DFT results

## Ga4TeSe3 [Cm], sheet, 1 layer
PBE+D3 results
remark: doubtful
ionization potential: 5.5 eV

## PtP$_{2}$SnSe$_{6}$ [#5], 2D form, number of layers: 1
HSE06@PBE results
ionization potential: 5.9 eV

## wurtzite indium mononitride, (10$\bar{1}$0) surface, t$_{film}$ = 6.2 Å
HSE06 results
ionization potential: 5.8 eV

## ZnSn$_{2}$O$_{5}$ [#63], (001) surface, t$_{film}$ = 15.6 Å
PBEsol+U results
ionization potential: 6.6 eV

## CsNaF$_{2}$ [#166], (11$\bar{2}$0) surface, t$_{film}$ = 5.7 Å
PBE results
ionization potential: 5.1 eV

## tetragonal tin(II) oxide, 2D form, 2L
LDA results
ionization potential: 4.8 eV
observed: SnO (P4/nmm): ionisation energy 4.65 eV (film, p-type, measured in air, photoelectron spectroscopy in air)

## WTe2, sheet
PBEsol results
ionization potential: 4.9 eV

## zirconium(IV) molybdate, niobium-on-molybdenum substitution in a sheet, x_Nb = 25%
PBEsol results
remark: doubtful
ionization potential: 8.5 eV

## NaGeI3 [P21/m], sheet, 2 layers
PBE+D3(BJ) results
ionization potential: 5.9 eV

## SnGe2Se3 [Cm], (010) surface, 8.0 Å film
PBEsol results
ionization potential: 4.8 eV

## galena (lead monosulfide) [#225], (001) surface, t$_{film}$ = 15.0 Å
PBEsol results
ionization potential: 4.3 eV
observed: PbS (Fm-3m): ionisation energy 5 eV (photoemission threshold)

## Cd$_{3}$ZnO$_{4}$ [#12], (010) surface, t$_{film}$ = 4.9 Å
PBE+D3(BJ) results
ionization potential: 4.9 eV

## In$_{4}$Se$_{3}$S [#8], 2D form, 2L
TPSS results
remark: doubtful
ionization potential: 5.7 eV

## InAl$_{2}$As$_{3}$ [#156], (11$\bar{2}$0) surface, t$_{film}$ = 6.2 Å
PBE results
ionization potential: 5.2 eV

## CdHgZnSe$_{3}$ [#156], (11$\bar{2}$0) surface, t$_{film}$ = 8.6 Å
PBEsol results
ionization potential: 5.6 eV

## wurtzite cadmium(II) telluride, (11$\bar{2}$0) surface, t$_{film}$ = 11.5 Å
LDA results
ionization potential: 5.6 eV
observed: CdTe (phase not stated): ionisation energy 5.78 eV (p-type, quoted as hole affinity)